DFT results

Formula	Symmetry	Functional	Result
tetragonal CuPt9Y2	P4/mmm	DFT-r2SCAN	NN Pt–Cu separation 2.72 Å; Pt–Pt nearest-neighbor distance 2.72 Å; NN Y–Pt separation 2.86 Å
orthorhombic ordered Hf0.5Zr0.5Ni	Amm2	DFT-r2SCAN	Ni–Ni nearest-neighbor distance 2.61 Å; NN Hf–Ni separation 2.65 Å; NN Zr–Ni separation 2.65 Å
Cu2MnGaSe4	I-4	DFT-r2SCAN	NN Cu–Se separation 2.40 Å; NN Ga–Se separation 2.43 Å; NN Mn–Se separation 2.49 Å
EuMo6Se8	R-3	DFT-r2SCAN	NN Mo–Se separation 2.52 Å; NN Eu–Se separation 2.93 Å
monoclinic AgScTe2	P2/m	r2SCAN+rVV10	NN Ag–Te separation 2.73 Å; NN Sc–Te separation 2.89 Å
HfTaCr4	F-43m	DFT-r2SCAN	Cr–Cr nearest-neighbor distance 2.46 Å; NN Hf–Cr separation 2.89 Å; NN Ta–Cr separation 2.89 Å
tetragonal Fe4Pd4Pt	I4/mmm	DFT-r2SCAN	Fe–Fe nearest-neighbor distance 2.57 Å; NN Fe–Pd separation 2.60 Å; NN Fe–Pt separation 2.67 Å
rhombohedral Rh2RuSc4Sn	R-3m	DFT-r2SCAN	NN Sc–Ru separation 2.68 Å; NN Sc–Rh separation 2.72 Å; NN Sc–Sn separation 2.92 Å